We ran PBE0-D3(BJ)//ωB97X-D3(BJ) on the gas-phase ion-pair formation e⁻ + HtBu-amd → tBu-amd⁺ (rearranged) + H⁻ + e⁻ (parent molecule: N,N'-di-tert-butylacetamidine) (remark: not checked against measurements) and found that its thermodynamic energy threshold E$_{thr}$ at 0 K is 8.66 eV.
We ran B2GP-PLYP-D3(BJ)//ωB97X-D3(BJ) on the RuOF$_{2}$ + F⁻ channel of DEA to gaseous RuOF$_{3}$ (remark: not checked against measurements) and found that its thermodynamic energy threshold E$_{thr}$ at 0 K is -0.42 eV.
We ran B2GP-PLYP-D3(BJ)//ωB97X-D3(BJ) on the appearance of Cl⁺ from gaseous WOCl$_{4}$(OH$_{2}$) under electron impact (co-products: WOCl$_{3}$(OH$_{2}$) + 2 e⁻) (remark: not checked against measurements) and found that its thermodynamic energy threshold E$_{thr}$ at 0 K is 15.62 eV.
When Br⁻ formation from gaseous NFBr by electron-induced ion-pair dissociation, leaving NF⁺ is calculated with B2GP-PLYP-D3(BJ)//ωB97X-D3(BJ) (remark: not checked against measurements), the thermodynamic energy threshold E$_{thr}$ at 0 K is 10.40 eV.
We ran ωB97M-V//ωB97X-D3(BJ) on the gas-phase dissociative ionization e⁻ + MoCl3(NCMe)2 → MoCl3(NCMe) + MeCN⁺ + 2 e⁻ (NCMe: acetonitrile) (remark: not checked against measurements) and found that its thermodynamic energy threshold E$_{thr}$ at 0 K is 12.94 eV.
We ran CCSD(T)//ωB97X-D3(BJ) on the gas-phase dissociative ionization e⁻ + InH(OtBu) → InH⁺ + OtBu + 2 e⁻ (remark: not checked against measurements) and found that its thermodynamic energy threshold E$_{thr}$ at 0 K is 10.01 eV.
We ran r²SCAN-D4//ωB97X-D3(BJ) on the gas-phase ion-pair formation e⁻ + Fe(CO)4(NCMe) → Fe(CO)3(NCMe)⁻ + CO⁺ + e⁻ (NCMe: acetonitrile) (remark: not checked against measurements; the double hybrid and the other functionals disagree) and found that its thermodynamic energy threshold E$_{thr}$ at 0 K is 13.93 eV.
We ran ωB97M-V//ωB97X-D3(BJ) on the gas-phase dissociative ionization e⁻ + AlMe2(CF3) → AlMe(CF3) + CH3⁺ + 2 e⁻ (remark: not checked against measurements) and found that its thermodynamic energy threshold E$_{thr}$ at 0 K is 13.40 eV.